{"compound": "YAlSiTe", "space_group": "P3m1", "method": "r²SCAN", "formation energy [eV per atom]": -0.8}
{"compound": "Tl₄BaS₃", "space_group": "I4/mcm", "method": "r²SCAN", "formation energy [eV per atom]": -0.9}
{"compound": "PaOs2", "space_group": "I-42d", "method": "r²SCAN", "formation energy [eV per atom]": -0.3}
{"compound": "PaC", "space_group": "Fm-3m", "method": "r²SCAN", "formation energy [eV per atom]": -0.6}
{"compound": "K2Pd3Te4", "space_group": "Fddd", "method": "r²SCAN", "formation energy [eV per atom]": -0.7}
{"compound": "tin niobate (SnNb₂O₆)", "space_group": "R3m", "method": "r2SCAN+rVV10", "formation energy [eV per atom]": -2.5}
{"compound": "Ca₂ZrTiO₆", "space_group": "R3", "method": "r²SCAN", "formation energy [eV per atom]": -3.5}
{"compound": "Nd₂MgPtO₆", "space_group": "P2₁/c", "method": "r²SCAN", "formation energy [eV per atom]": -2.7}
{"compound": "V₃Co", "space_group": "Pm3̄n", "method": "r²SCAN", "formation energy [eV per atom]": -0.2}
{"compound": "TiNb₃", "space_group": "Cmcm", "method": "r²SCAN", "formation energy [eV per atom]": 0.0}
{"compound": "Pd₄Zn₂GaAl", "space_group": "R3̄m", "method": "r2SCAN+rVV10", "formation energy [eV per atom]": -0.7}
{"compound": "CsRb2Ag3As2", "space_group": "R-3m", "method": "r2SCAN+rVV10", "formation energy [eV per atom]": -0.4}